Calculated properties

Compound; Space group; Functional; Result
Ra2NpCmO6; C2/m, No. 12; DFT-r2SCAN; distance to the next valence band of its spin 0.48 eV
Zr4Rh3Pt; Pm, No. 6; DFT-r2SCAN; energy of formation -0.94 eV per atom
La5AuSn3; P63/mcm, No. 193; DFT-r2SCAN; states at Fermi level with spin-orbit coupling 0.72 per eV per atom
YPd7Te2; I4/mmm, No. 139; DFT-r2SCAN; "unscreened plasma energy of free electrons 3.47 eV; least unscreened plasma energy over polarisations 3.26 eV; lowest plasmon 11.68 eV; plasmonic quality −ε1/ε2 at 633 nm 0.07; sunlight absorbed by an opaque piece 45 %; daylight through a 10 nm film 24 %"
Ti2RhPt; C2/m; DFT-r2SCAN; sizes of spin moments (with spin-orbit coupling, Ti) 0.47 μB
LaY3S6; P21/m; DFT-r2SCAN; "hole mass (at 31° from c) 0.35 m_e; hole mass (along b) 1.2 m_e; hole mass (at 31° from the normal to the bc plane) 1.7 m_e"
LiNpSn2Br8; P2/m; r²SCAN+rVV10; "electron density of states mass 11 m_e; effective density of conduction states at 300 K 9.1e+20 per cm³; distance to the next conduction band of its spin 0.00 eV; distance to the conduction bottom of the other spin 0.48 eV; hole mass 7.3 m_e; hole density of states mass 3.5 m_e"
NaTc12Br25; P-1; r²SCAN+rVV10; energy of formation -0.56 eV per atom
C22H18Br2N2O8; C2/m, No. 12; DFT-HSE06; calculated band gap 3.32 eV
Sr2ZnBiP; Cmc21, No. 36; DFT-HSE06; calculated band gap 0.26 eV
CaAgScTe3; Cmcm; r²SCAN+rVV10 shifted to the HSE06 gap; "calculated onset above band gap 0.22 eV; onset of direct absorption at 10 per μm 2.09 eV; direct absorption at 589 nm 10 per μm; efficiency of an ideal solar cell 0.5 μm thick by direct absorption 24.5 %"
Ag3Mn(IO3)6; P-1, No. 2; DFT-r2SCAN; "electron mass (along [10−1]) 1.3 m_e; electron mass (at 21° from [1−11]) 17 m_e"